Task: estimate the r²SCAN result for rhombohedral Y4Ti3SnO14 (R-3m).
Answer: elastic shear modulus 108 GPa and Young's modulus 274 GPa

Task: estimate the r²SCAN result for orthorhombic LiBa3Zr5Ta3O21 (Cmc21).
Answer: V/N 14.1 Å³/atom